Na4U3MoN8 (R-3m) / r²SCAN shifted to the HSE06 gap / no(589 nm): 2.62 / n (E ∥ c, λ = 589 nm): 2.32
Cu2MgO4 (Cmcm) / r2SCAN meta-GGA / convex hull distance ΔE_hull: 74 meV atom⁻¹ / cohesive energy: 4.20 eV/atom / density ρ: 5.59 g/cm3
U(PO₄)F (Pnma, No. 62) / r²SCAN+U / average U Bader charge: 2.85 e / average P Bader charge: 3.89 e / average O Bader charge: -1.50 e / average F Bader charge: -0.76 e
Ti₂IrPdAl₂ (P-6m2, No. 187) / r2SCAN meta-GGA / unscreened Drude ħω_p: 3.34 eV / unscreened plasma energy (minimum over polarisation directions): 3.08 eV / lowest plasmon energy: 18.47 eV / localized surface plasmon resonance quality factor −ε1/ε2 at 633 nm: 0.17 / solar-weighted absorptance of an optically thick sample: 40 % / T_lum (film thickness 10 nm): 23 %